Calculated properties

Within DFT-r2SCAN, InBr (P4mm, no. 99) is found to have a magnetization M of 0.0 μB per atom. Within DFT-r2SCAN, Li4MoO5 (P-1) is found to have a mass density of 3.85 g/cm^3 and a cohesive energy of 4.90 eV per atom.